Simulation summary

At the HSE06 at r2SCAN's lattice level, a nearest-neighbor Al_Hf–N_O pair in monoclinic HfO2 (charge +3, at a 3-fold site of O, C1 symmetry) shows a d_min(N–O) at the defect of 1.292 Å and an average distance between the defect Al atom and 3 neighboring O atoms of 1.844 Å.